First-principles data

Within HSE, monoclinic GaCu16Y7O32 (space group P2) is found to have a magnetization M of 0.00 Bohr magnetons per atom.
Within GGA-PBEsol, NiPt2 (space group P-3m1) is found to have a formation energy per atom of -0.04 eV per atom.
orthorhombic ordered Cs0.5Rb0.5CO2 (space group Pnma) was studied in r2SCAN+rVV10, where its elastic shear modulus equals 10 GPa and its Young's modulus E equals 28 GPa.
rhombohedral Mo3Fe2O12 (space group R-3) was studied in r2SCAN+U, where its density equals 3.38 g/cm^3 and its energy relative to competing phases equals -11 meV/atom.
Within r2SCAN+rVV10, Hg10TcSiSe4S8 (space group P1) is found to have a formation energy per atom of -0.12 eV per atom.
Within GGA-PBEsol, monoclinic Ir9Si10 (space group P2_1/m) is found to have a density of 11.98 g/cm^3, an energy relative to competing phases of 96 meV/atom and a total density of states (TDOS) at E_F of 0.32 per eV per atom.
a (0 1 1)-oriented orthorhombic AlScBeZnO5 surface (space group Pbam) was studied in r²SCAN, where its surface formation energy equals 1.49 J m⁻².
Sc2Ta3Hg2C4 (space group R-3m) was studied in r²SCAN, where its formation energy per atom equals -0.66 eV per atom.
trigonal MoV4TiO9 (space group P-3) was studied in HSE, where its largest site-resolved magnetic moment equals 1.76 μB, its μ_0M_s equals 0.00 T and its energy change from FM to the most stable non-FM ordering equals -145 meV per magnetic atom.
Within a learned potential, on a structure that the potential relaxed and DFT didn't, monoclinic TaSr3F11 (space group P2_1/c) is found to have a MLIP-relaxed volume (no DFT relaxation) of 13.91 Å³ per atom, a ΔE_f with both energy and relaxation from an ML potential instead of DFT of -3.927 eV per atom and a machine-learned force field energy above the hull of competing phases (MLFF-optimised geometry, not optimised by DFT) of 27 meV/atom.
Within r²SCAN, the (110) surface of Ta13Fe2 (space group Pnnm) (remark: on (110), next to Ta) is found to have an E_a(CH4(g) dissociative adsorption, r2SCAN) of 0.21 eV, a DFT-r2SCAN reaction barrier for CH4 dissociation from the adsorbed molecular precursor of 0.50 eV, a DFT-r2SCAN transition-state energy for bond cleavage in CH4 of 0.21 eV and a r2SCAN dissociative adsorption energy of CH4 (adjacent fragments) of -1.27 eV.
orthorhombic Ni2Zr3Si3 (space group Pnma) was studied in r²SCAN, where its bulk modulus B_0 equals 140 GPa.
Within r2SCAN+rVV10, rhombohedral IrSr4O6 (space group R-3c) is found to have a bulk modulus B_0 of 111 GPa.
a (0 1 0)-oriented monoclinic Hg2Ag3Sc surface (space group P2_1/m) was studied in r²SCAN, where its E_vac − E_F equals 4.28 eV.
Within r²SCAN, SmYGe2 (space group Pmn21) is found to have an average formation energy E_f for a vacancy set of 1.97 eV.
ThAgAsO (space group I4/mmm) was studied in r²SCAN, where its formation energy per atom equals -1.94 eV per atom.
Within HSE, monoclinic V3InCd2Ag2O12 (space group Cc) is found to have a calculated bandgap energy of 3.55 eV.
Within HSE06+D3, tetragonal ScMgCu2Sr2Ba2O5TeSeF (space group P4/nmm) is found to have a calculated bandgap energy of 2.67 eV.
a (1 1 1)-oriented orthorhombic Al9Mn3Y2 surface (space group Cmcm) was studied in r²SCAN, where its surface formation energy equals 1.53 J m⁻².
NaSc5Ir4Ag2 (space group I4/mmm) was studied in r²SCAN, where its density equals 9.30 g/cm^3, its energy relative to competing phases equals 26 meV/atom, its cohesive energy E_c equals 5.42 eV per atom and its total density of states (TDOS) at E_F equals 0.29 per eV per atom.
triclinic Al3MgKN4 (space group P-1) was studied in HSE, where its formation energy per atom equals -1.12 eV per atom.
a (0 1 0)-oriented orthorhombic AlP surface (space group Pbam) (against: water) was studied in band alignment (HSE06, as a correction to r2SCAN+rVV10), where its CBM energy above the H⁺/H₂ level at pH 7 (HSE06) equals 0.48 eV, its band-edge overpotential for oxygen evolution χ(O₂) at pH 7 (HSE06) equals 0.90 eV and its min(HER margin, OER margin) at pH = 7 (HSE06, most stable surface) equals 0.48 eV.
Within r²SCAN, a (1 0 1)-oriented tetragonal BeSrF4 surface (space group I4_1/a) is found to have a surface formation energy of 0.68 J m⁻².
Within r²SCAN, orthorhombic Ru3TiO8 (space group Immm) is found to have a bulk modulus B_0 of 255 GPa.